Computed values

We ran rev-vdW-DF2 on the reaction AlCl3F* → AlCl3* + F* on Al-terminated RuAl(100) and found that its d(Al–F) at the transition state for the bond being cleaved is 3.36 Å, its absolute value of the transition-state imaginary frequency, frozen slab is 97 cm⁻¹, its transition-state net Bader charge of the adsorbate is -1.39 e and its ZPE difference between transition state and initial state is -0.02 eV.